amorphous Ga13In9Se64Te14
functional: r²SCAN+rVV10
remark: a learned potential made the glass
density ρ: 4.898 g cm⁻³
Young's modulus of elasticity: 22.0 GPa
mean nearest-neighbour bond distance: 2.537 Å
formation energy E_f: -0.278 eV per atom

non-crystalline As39Sb28Se33
functional: r²SCAN with HSE06's shift
remark: a learned potential made the glass
refractive index at 1550 nm: 3.842

amorphous As21Ge10Ga9Te60
functional: a learned potential
density ρ: 5.252 g cm⁻³
number density n: 29.89 atoms/nm³
⟨CN⟩: 2.719

amorphous Ge17Te83
functional: a learned potential
density ρ: 5.447 g cm⁻³
number density n: 27.74 atoms/nm³
⟨CN⟩: 2.558

amorphous Si84La16 oxide
functional: r2SCAN meta-GGA
remark: a learned potential made the glass
energy of formation: -3.023 eV per atom

amorphous In30Mg30Sn24W16 oxide
functional: r²SCAN with HSE06's shift
remark: a learned potential made the glass
calculated optical band gap Eg from the Tauc plot: 3.56 eV
refractive index at 633 nm: 1.991

amorphous Si63Al37 oxynitride with 63% N
functional: r²SCAN+rVV10
remark: a learned potential made the glass
density ρ: 3.011 g cm⁻³
Young's modulus of elasticity: 206 GPa
⟨CN_cation⟩: 4.14
mean nearest-neighbour bond distance: 1.771 Å
formation energy E_f: -1.80 eV per atom

amorphous Fe67B23Nb10
functional: r2SCAN meta-GGA
remark: a learned potential made the glass
density ρ: 7.430 g cm⁻³
CN_avg: 12.0
mean nearest-neighbour bond distance: 2.502 Å
formation energy E_f: 0.00957 eV per atom